crystal & space group & system & method & remark & result \\
\hline
CaRh$_2$GeP (100) & I4mm & 8.0 Å film & HSE06 & - & theoretical band-gap energy 0.00 eV \\
Zr$_2$Ta$_3$Ir (10-10) & P6$_3$/mmc & 14.3 Å film & r2SCAN & - & vacuum work function 3.88 eV \\
Cu2CdGeTe4 & I-42m & Ni substituting for Cd, 1 in 4 & PBEsol & - & substitution energy E$_{sub}$ 0.78 eV \\
Ni3Cu2 & R-3m & (10-11) surface, 4.3 Å film & r2SCAN & - & surface energy σ 2.20 J m-2 \\
NbSiSb (101) & P4/nmm & 13.3 Å film & PBEsol & - & electronic density of states near the Fermi level (within about 0.2 eV) 0.587 states/eV per atom \\
NbNi$_2$Sn & - & thin (110)-oriented layer, about 11 Å thick, with Pb for the outermost Sn & r2SCAN & - & electronic density of states near the Fermi level (within about 0.2 eV) 0.495 states/eV per atom \\
BaNi$_3$Ge$_2$ & P6$_3$/mmc & indium substituting for germanium (InGe), 1 in 12 & r2SCAN+SOC & doubtful: it includes the strain energy of another functional's geometry & substitution energy E$_{sub}$ 0.84 eV \\
CoPt$_2$Cu & P4/mmm & - & r2SCAN & - & ΔE$_f$ -0.18 eV/atom \\
CdSnO$_2$ (001) & P2$_1$/m & 15.3 Å film & PBEsol & - & surface energy σ 0.60 J m-2 \\
CoIr$_2$Ni$_3$GeSi$_5$ & Pmm2 & - & SCAN+rVV10 & - & net spin moment 0.05 μB/atom \\
Ca2Pd9Bi & P4/mmm & Zn substituting for Pd (site 1 of 4), 1 in 18 & MS-B86bl & doubtful: it includes the strain energy of another functional's geometry & substitution energy E$_{sub}$ -0.19 eV \\
MoPd$_4$ (10-11) & R-3m & 4.7 Å film & EAM (force field) & - & surface energy σ 1.75 J m-2 \\
Ca$_3$Ti$_5$SbO$_{12}$ & P1 & far pair & HSE06 & - & electronic density of states near the Fermi level (within about 0.4 eV) 0.135 states/eV per atom \\
NdAl3B4O12 & R32 & neutral B-on-Al antisite, 40-atom cell & HSE06 & - & total spin moment per cell 6 μB; largest atomic spin magnetic moment 2.896 μB \\
ScInO$_3$ & R3 & - & PBEsol & - & theoretical width of the largest electronic gap close to E$_F$ 3.029 eV; theoretical energy gap between occupied and unoccupied states 3.029 eV \\
CrCo$_5$ & P1 & - & PET-OMat-S (machine-learned potential) & - & cell volume per atom 10.8 A^3/atom \\
delafossite YCuO$_2$ & R-3m & titanium substituting for yttrium (TiY), 1 in 7 & HSE06 & doubtful: it includes the strain energy of another functional's geometry & substitution energy E$_{sub}$ 2.04 eV \\
V$_6$Mo & - & thin (100)-oriented layer, about 9 Å thick ({332} on the underlying cubic axes) & PBEsol & - & electronic density of states near the Fermi level (within about 0.2 eV) 1.377 states/eV per atom \\
ordered Hf$_{0.5}$Ti$_{0.5}$GeO$_4$ & Pm & sulfur substituting for oxygen (SO) (site 7 of 8), 1 in 32 & PBEsol & doubtful: the cells may differ in a second way, such as a distortion that only some of them made, so their differences needn't come from the stated change & substitution energy E$_{sub}$ 2.68 eV \\
MnCoGe & P31m & neutral Ge vacancy (next to 6 Co and 3 Mn), 27-atom cell & HSE06 & - & electronic density of states near the Fermi level (within about 0.4 eV) 0.181 states/eV per atom; spin polarisation near the Fermi level 45.10 %; total spin moment per cell 46 μB; largest atomic spin magnetic moment 3.859 μB \\
Ru$_2$BiO$_6$ (11-20) & P-31m & 5.2 Å film & BLYP & doubtful: it includes the strain energy of another functional's geometry & surface energy σ 0.84 J m-2 \\
HfNbSe$_3$Te & Pm & - & LDA & - & electronic density of states near the Fermi level (within about 0.4 eV) 0.507 states/eV per atom \\
Y$_3$IrAl$_3$SnGe & P3 & neutral carbon interstitial (C$_\text{i}$), 27-atom cell, from the pure elements & HSE06 & doubtful: it includes the strain energy of another functional's geometry & E$_f$ 1.73 eV \\
Cd$_4$HgZnTe$_6$ & Cm & neutral tellurium vacancy (VTe) (site 4 of 6), 36-atom cell, from the pure elements & HSE06 & doubtful: it includes the strain energy of another functional's geometry & E$_f$ 2.14 eV \\